Simulation summary

formula, space group, method, remark, result
Nb2MoAu, "Fm-3m, cubic", DFT-PBEsol, -, volume per atom 16.9 Å3/atom
SrLaAg2Si2, "P-3m1, trigonal", DFT (r2SCAN), without LO-TO splitting, highest optical phonon frequency at Γ 269 cm-1
Mo2S2SeTe, Cm, r²SCAN+D3(BJ), -, m_h* (harmonic average over directions) 0.889 m₀
BaSrZrPdO6, "F-43m, cubic", DFT (r2SCAN), doubtful, m_h* (harmonic average over directions) 2.293 m₀